Computed values

HSE06 ΔSCF on r2SCAN geometries run on amorphous InGaZnO4 quenched at 3 K/ps, O atom (neighbours Ga at 1.82 Å (which has 4 O), In at 2.14 Å (6 O), In at 2.22 Å (5 O), In at 2.62 Å (5 O); 2.41 Å from the defect) at an O vacancy holding one H (charge +1; as H on metal; the missing O was bonded to 2 In and 1 Ga; nearest metals Ga at 1.8 Å, In at 2.0 Å, In at 2.4 Å, Zn at 3.2 Å and Zn at 3.3 Å) (remark: not checked against measurements; a learned potential made the glass; without the cell's charged background, about 0.2 eV higher per unit of positive charge) finished: O 1s core-level binding energy shift relative to the O average in the defect-free film = 0.40 eV
rev-vdW-DF2 run on NH2 adsorbed on Ru(0001) precovered with 1.3 (Cp) per nm², 1.59 nm² cell finished: minimum bond length from adsorbed-species nitrogen to surface ruthenium = 2.12 Å, intra-adsorbate N–H bond length = 1.02 Å
HSE06 run on Cl on O's site in amorphous In-Ga oxide (In:Ga = 1:2), Fermi level at the conduction band minimum, against ½Cl2 and ½O2 (remark: a learned potential made the glass; not checked against measurements) finished: root-mean-square deviation of the formation energy from its site average, charge +1 = 0.71 eV
HSE06 on r2SCAN geometries run on a-In–Ga–Zn–O with cation ratio In:Ga:Zn = 3:1:1, O atom (bonded to 1 In, 1 Ga and 2 Zn at 1.94 to 2.15 Å), quenched structure 1, no defects (remark: such values missed their lab check; a learned potential made the glass) finished: NQCC C_Q for ¹⁷O = -3.16 MHz
transition-state theory on optB88-vdW//r2SCAN+rVV10 (no better than guessing on published processes) run on bare W(110) against amorphous Si3N4 having 4.3 NH2 and 4.3 NH sites per nm², initial uptake of Mo(CO)6 after the inhibitor butyl(dimethylamino)dimethylsilane (100 Pa; a layer with a one-molecule gap in each cell wherever it stays), precursor gas at 10 Pa (remark: r2SCAN+rVV10 missed its lab check on sticking probabilities; first steps on ideal surfaces, not a film's selectivity; one patch of a glass that a learned potential made; the slab has a lower form; this approach missed its lab check on selectivity; uptake on W(110) is rough) finished: log10 of the uptake selectivity for W(110) over Si3N4 (ratio of rates) at 150 °C = 10.4, log10 of the uptake selectivity for W(110) over Si3N4 (ratio of rates) at 250 °C = 9.2, log10 of the uptake selectivity for W(110) over Si3N4 (ratio of rates) at 350 °C = 8.4
rev-vdW-DF2//r2SCAN+rVV10 run on amorphous Si3N4 with 4.3 NH2 and 4.3 NH per nm², reaction Ru(dmbd)(CO)3 → Ru(dmbd)(CO)2* + CO (Ru(dmbd)(CO)3 = tricarbonyl(2,3-dimethylbutadiene)ruthenium) at a full inhibitor layer of butanal (bound by butanal → C4H8O*; 0.9 per nm²), 1.16 nm² cell (remark: not checked against measurements; from a constrained structure, not a true saddle; its edge-sharing tetrahedra may be unusually reactive; one patch of a glass that a learned potential made; the constraint may raise the top; the slab has a lower form; the true top may be higher) finished: transition-state energy relative to the separated reactants = 1.31 eV, reaction barrier from the adsorbed state = 2.00 eV, TS energy on the inhibited surface relative to that on the uninhibited surface, each at its best site = 0.27 eV
r2SCAN + harmonic transition-state theory run on regular Zn-O bond near the a-HfO2/a-In3GaZn2O8 interface, 0.9 Å into the amorphous HfO2 from interface 1, total charge 0, reaction: Zn-O + H2 → Zn-H + H-O (remark: one path at one site in one model; the bonds that change differ from those named; only H's modes are counted; no tunnelling; not checked against measurements) finished: H/D KIE for the forward step at 125 °C = 3.5, H/D KIE for the forward step at 400 °C = 2.5, kinetic isotope effect on the reverse rate constant, k_H/k_D, at 125 °C = 4.7, kinetic isotope effect on the reverse rate constant, k_H/k_D, at 400 °C = 2.6
r²SCAN run on amorphous In-Ga-Zn oxide (In:Ga:Zn = 5:1:6), Zn atom (bonded to 5 O; 3.93 Å from the defect) at interstitial H (charge -1; as a hydroxyl; nearest metals Zn at 2.4 Å, Ga at 2.5 Å, Zn at 2.6 Å, In at 2.8 Å and In at 3.0 Å) (remark: not checked against measurements; a learned potential made the glass; it may ionize in a larger cell; metals trap two of the electrons, and in HSE06 such forms are almost never as stable as charge +1; without the cell's charged background, about 0.2 eV higher per unit of positive charge; with the core hole its sign may differ) finished: initial-state Zn 1s core-level binding energy shift relative to the Zn average in the defect-free film = 0.07 eV, initial-state Zn 1s core-level binding energy shift relative to the same atom in the defect-free structure = 0.06 eV
r2SCAN-D4//ωB97X-D3(BJ) run on gas-phase dissociative electron attachment e⁻ + HfCpMe2 → HfCpMe + CH3⁻ (remark: not checked against measurements) finished: 0 K thermochemical threshold energy = 3.19 eV
HSE06-D3(BJ)//r2SCAN+rVV10 run on a-HfO2 (6.7 OH/nm²), (3-aminopropyl)triethoxysilane adsorbed, 1.19 nm² surface unit cell (remark: not checked against measurements; one patch of a glass that a learned potential made) finished: molecular adsorption energy (negative if bound) = -2.25 eV
PBE0-D3(BJ)//ωB97X-D3(BJ) run on gaseous Ru(CO)(PF3), name: carbonyl(trifluorophosphine)ruthenium (remark: not checked against measurements; a ground state's spin is unsure) finished: vertical ionization energy = 7.57 eV, adiabatic ionization energy = 7.28 eV, vertical first electron affinity = 1.11 eV, adiabatic EA = 1.64 eV
HSE06-D3(BJ)//r2SCAN+rVV10 run on (100) facet of δ-ZnCl2, reaction Zn(py)* + 2 Cl* → Zn vacancy + ZnCl2(py)(g) (py = pyridine) at a top Zn atom (originally bonded to 4 Cl), surface unit cell of 1.82 nm² (remark: not checked against measurements) finished: energy cost of releasing the etch product from the surface into the gas phase = 2.33 eV
HSE06-D3//r2SCAN+rVV10 run on adsorbed InCl3 on unpassivated Si(100) with a p(2×2) buckled-dimer reconstruction, coverage 0.85 per nm², reacted: split into In (on Si) and 3 × Cl (on Si), 3 In-Cl bonds opened (remark: the same calculation in r2SCAN+rVV10 missed its lab check; counts from the monomer, though the vapour can be largely dimers; other products may be lower) finished: reactive adsorption energy relative to the gas-phase molecule (negative = exothermic) = -4.83 eV
rev-vdW-DF2 run on NH2 adsorbed on Mo(110) precovered with 7.1 F per nm², 1.12 nm² cell (remark: this method missed its lab check on clean surfaces) finished: formation energy relative to NH3(g) and H2(g) = -1.00 eV, adsorption energy penalty vs. the clean surface (positive = weaker binding) = 0.24 eV
ωB97X-D3(BJ) run on gaseous W(CO)4(CNMe)⁻, doublet, anion of: tetracarbonyl(methyl isocyanide)tungsten finished: energy of zero-point vibrations = 2.156 eV
r2SCAN+rVV10 run on H-terminated Si(001)-(2×1), reaction PH3(g) + H* → PH2* + H2(g) (exchange with a surface group; the two bonds swap partners) at a surface Ge atom next to Ge, surface cell area 2.36 nm² (remark: not checked against measurements) finished: energy barrier measured from the adsorbed state = 2.11 eV, transition-state energy relative to the separated reactants = 1.92 eV, reverse barrier from the adsorbed products = 2.25 eV, max(E_j − E_i) over all states i and later states j of the reaction path, including the desorbed state = 2.11 eV